Simulation summary

## tin copper sulfide (SnCuS2) (Pmna, #53)
WC results
theoretical E_gap: 0.00 eV

## Y3Fe2Mg intermetallic (P4/mmm, #123)
HSE06 results
remark: doubtful: it relaxed to a cell whose proportions differ from the given one's by over 8%
ΔEf: -0.03 eV per atom

## magnesium zirconium trioxide (R-3c, #167)
r2SCAN+D3(BJ) results
ΔEf: -3.32 eV per atom

## half-Heusler TiIrAs, P = 2 GPa
DD-r2SCANH results
theoretical min. direct gap: 1.619 eV